Computed values

Formula  Symmetry  Functional  Remark  Magnetic moment [μB per atom]
TlCa$_{2}$LuO$_{5}$ (thallium calcium lutetium oxide)  C2/m  DFT-r2SCAN  -  0.00
Ba$_{2}$HfSe$_{4}$ (barium hafnium selenide)  Cmce  r2SCAN+D3  -  0.00
lithium nickel oxide  C2/c  r2SCAN+U  -  0.00
Sc$_{2}$Os$_{5}$B$_{4}$ (scandium osmium boride)  Pbam  DFT-r2SCAN  -  0.00
intermetallic TmAu  Cmcm  DFT-PBE  4f moments left out  0.00
K4LiMnFe4O10  I-42d  r2SCAN+U  -  0.00
intermetallic Fe$_{3}$Pd  P4/mmm  DFT-r2SCAN  -  2.29
Ba$_{7}$Hf$_{2}$O$_{11}$ (barium hafnium oxide)  I4/mmm  DFT-r2SCAN  -  0.00
KTiF$_{5}$ (potassium titanium fluoride)  C222$_{1}$  DFT-PBE  -  0.00
CrVO4-type GaPO4  Cmcm  r2SCAN0  -  0.00
Hf$_{2}$GeSiO$_{8}$  I-4  DFT-r2SCAN  -  0.00
CrTaF7  Imma  r2SCAN+rVV10  -  0.00